Calculated properties

ZrSiO₄ in F-43m was studied in DFT-LDA, where its formation energy equals -3.18 eV/atom. Experimentally, ZrSiO4 (zircon, I41/amd) has a formation enthalpy of -2033.4 kJ/mol, or -3.5125 eV/atom (298 K).

ZrTaC₂ in R-3m was studied in GGA-PBE, where its density of states within about 0.2 eV of the Fermi energy equals 0.278 states/eV per atom and its ⟨vF⟩ equals 7.394 10⁵ m/s.

Ga₂S₂Te in I4₁md (-1.2% isotropic strain within the (001) plane) was studied in GGA-PBEsol, where its mean atomic volume equals 25.0 Å^3/atom.

Within PBE0@PBE, Tl2BiAsSnS6 in P3 is found to have a theoretical minimum vertical band gap of 2.147 eV.

ordered Sn₀.₂₅Ge₀.₇₅Se in C2/m (+0.5% isotropic strain within the (001) plane) was studied in r²SCAN, where its theoretical bandgap equals 0.00 eV.

SiGe in P63/mmc was studied in GGA-PBEsol, where its bulk modulus B0 equals 84 GPa.

low quartz (SiO₂) (-0.8% isotropic strain within the (0001) plane) was studied in r²SCAN, where its E(ε) − E(0) equals 0.740 meV atom⁻¹ and its mean in-plane stress σ∥ (positive = tensile) equals -0.728 GPa.

LiCaAlAs₂ in Pmmm was studied in r²SCAN, where its density of states within about 0.2 eV of the Fermi energy equals 0.451 states/eV per atom.

Within GGA-PBEsol, AgCuRu in P3m1 is found to have a mean atomic volume of 13.8 Å^3/atom.

Within MACE-MPA-0 (machine-learned potential), TiNbO₄ in P2₁ is found to have a formation energy of -2.86 eV/atom.

Within DFT-LDA, a nanosheet of HfSn₃S₈ (in-plane εxx = εyy = +1%) is found to have an E(ε) − E(0) of 2.145 meV atom⁻¹ and an average in-plane stress σ2D (+ tensile, − compressive) of 0.887 N/m.

ordered Sr₀.₅Ca₀.₅TiO₃ in I-42m was studied in r2SCAN+D3(BJ)-ATM (remark: doubtful), where its effective mass of electrons equals 0.85 mₑ.

Within GGA-PBEsol, TaOSe in Pmn2₁ is found to have a density of states within about 0.2 eV of the Fermi energy of 0.566 states/eV per atom.

ordered Hf₀.₅Zr₀.₅O₂ in Pc (-3% isotropic strain within the (001) plane) was studied in GGA-PBEsol, where its cell length a equals 4.876 Å, its lattice parameter b equals 5.073 Å, its unit-cell edge length c equals 5.157 Å, its D_calc equals 8.688 g/cm^3, its average nearest-neighbour interatomic distance equals 2.036 Å and its shortest Hf nearest-neighbour distance equals 1.998 Å.

Within r²SCAN, a nanosheet of GeSb₂SeTe₃ (remark: doubtful) is found to have an electron affinity (EA) of 4.01 eV.

FeNiB in Fmmm (-1.5% strain applied along the [001] axis) was studied in GGA-PBEsol, where its density of states within about 0.2 eV of the Fermi energy equals 0.854 states/eV per atom, its near-EF spin polarization equals -11.96 %, its largest local spin magnetic moment μ_spin equals 1.580 Bohr magnetons, its E(ε) − E(0) equals 1.902 meV atom⁻¹ and its uniaxial stress (tension positive) equals -4.757 GPa.

Li₄Au₃Cu₃Ge₂ in Cm was studied in PET-MAD-S 1.6 (machine-learned potential), where its bulk modulus B0 equals 78 GPa.

Within optB88-vdW, MoZr₂N₃ in P-3m1 is found to have a formation energy of -1.42 eV/atom.

NaYbS₂ in R-3m was studied in r²SCAN, where its effective mass of electrons equals 0.51 mₑ.

Within GGA-PBE, HfNbCN in R3m ([1-100] axis strained by +3%, remaining dimensions unchanged) is found to have a density of states within about 0.2 eV of the Fermi energy of 0.354 states/eV per atom, a ⟨vF⟩ of 6.319 10⁵ m/s, an E(ε) − E(0) of 15.78 meV atom⁻¹ and a uniaxial stress (tension positive) of 13.89 GPa.

FeAlN₂O₈ in C2 was studied in GGA-PBEsol, where its theoretical bandgap equals 0.45 eV.

Within vdW-DF, a nanosheet of MoO₃ is found to have an ionization energy of 8.36 eV.

corundum-type Ga₂O₃ (-1% isotropic strain within the (11-20) plane) was studied in HSE06@PBE, where its theoretical minimum vertical band gap equals 4.249 eV. As measured, unstrained Ga2O3 (corundum, R-3c) has a smallest direct gap of 5.32 eV.

Within SevenNet-0 (machine-learned potential), CeZrNi4 in F-43m (+2% uniaxial strain along [111]) is found to have an E(ε) − E(0) of 1.805 meV atom⁻¹ and a uniaxial stress (tension positive) of 1.975 GPa.

Within GGA-PBE, a nanosheet of MnFeCl₄ is found to have a density of states at the Fermi energy of 0.943 states/eV per atom, a near-EF spin polarization of -100 % and a largest local spin magnetic moment μ_spin of 4.530 Bohr magnetons.

A nanosheet of IrAsI was studied in DFT-LDA (remark: doubtful), where its WF equals 4.53 eV.

Within GGA-PBEsol, Ga₆PN₅ in P31m is found to have a lowest q = 0 optical phonon frequency ν_opt (minus sign if imaginary) of 120.1 cm⁻¹ and an average high-frequency dielectric constant of 7.073.

Within GGA-PBEsol, ordered Ga₀.₅Al₀.₅P in P3m1 (-3% strain applied along the [11-20] axis) is found to have a mean atomic volume of 20.0 Å^3/atom.

ordered Ge₀.₂₅Si₀.₇₅ in P3m1 (-2.4% isotropic strain within the (0001) plane) was studied in GFN1-xTB (tight binding), where its lowest q = 0 optical phonon frequency ν_opt (minus sign if imaginary) equals 73.82 cm⁻¹.

A nanosheet of GeSc₂Te₄ (uniaxial Δa/a0 = +1.6%, with a the shortest lattice vector) was studied in HSE, where its ionization energy equals 5.55 eV.

Within r²SCAN, ordered TiPtGe₀.₅Si₀.₅ in P-4m2 is found to have a bulk modulus B0 of 173 GPa.

Within B3LYP, CdCl2-type NiCl₂ in R-3m is found to have a total magnetic moment per atom of 0.67 μB per atom.